DFT results

Al9TaTi2 (space group P-1) by DFT (r2SCAN) => density of states within about 0.4 eV of the Fermi level 0.327 states/eV per atom
BiCLa2Mg (space group P4/mmm), neutral boron interstitial, supercell size: 40 atoms by DFT (r2SCAN) => density of states within about 0.4 eV of the Fermi level 0.408 states/eV per atom
Rh4Si3Sr (space group P4/mmm), neutral silicon-on-rhodium antisite, supercell size: 32 atoms by hybrid DFT (HSE06) => density of states within about 0.4 eV of the Fermi level 0.283 states/eV per atom
N6Nb5Ta3 (space group Amm2) by DFT (r2SCAN) => density of states within about 0.4 eV of the Fermi level 0.349 states/eV per atom, shear modulus (Hill average) 144.0 GPa, Young's modulus (Hill average) 373.6 GPa, highest zone-centre vibration of the computed cell 616.9 cm⁻¹, energy of mixing from Nb4N3 and Ta4N3 in the I4/mmm structure 4.351 meV/atom, Poisson's ratio (Hill average) 0.298
GaIn3Zr12 (space group P4/mmm), neutral vacancy on the indium sublattice (site 1 of 2), supercell size: 32 atoms by DFT (r2SCAN) => density of states within about 0.4 eV of the Fermi level 0.939 states/eV per atom
InBi4Te7 (space group P-3m1), neutral Bi vacancy (site 1 of 2), 36-atom cell by r2SCAN+D3(BJ) (remark: doubtful: the average over energy may be far from the value at the Fermi level itself, and can even change the other way) => density of states within about 0.4 eV of the Fermi level 0.182 states/eV per atom
Zr4N3 (space group P-1), Mo substituting for Zr (5-fold site), 1 in 16 by DFT (r2SCAN) => density of states within about 0.4 eV of the Fermi level 0.409 states/eV per atom
AgLuSn (space group P31m), tin-site bismuth (next to 3 Ag and 6 Lu), 1 in every 9 substituted by DFT (r2SCAN) => density of states within about 0.4 eV of the Fermi level 0.228 states/eV per atom
4H-Ag (space group P63/mmc) by rev-vdW-DF2 (remark: doubtful: the k-mesh, or the interpolation on it, may be too coarse) => density of states within about 0.4 eV of the Fermi level 0.276 states/eV per atom
MoN6Ta5 (space group P31m), nitrogen-site arsenic (next to 5 Ta), 1 in every 18 substituted by HISS => density of states within about 0.4 eV of the Fermi level 0.194 states/eV per atom
Mg2La2Bi2O (space group I4/mmm) by hybrid DFT (HSE06) => density of states within about 0.4 eV of the Fermi level 0.371 states/eV per atom
Au2Mn (space group Pnma) by DFT (r2SCAN) => density of states within about 0.4 eV of the Fermi level 0.387 states/eV per atom, largest spin moment on one atom 4.377 μB; vs experiment: Au2Mn (CaC2 type, I4/mmm): ordered moment = 3 μB (for Mn)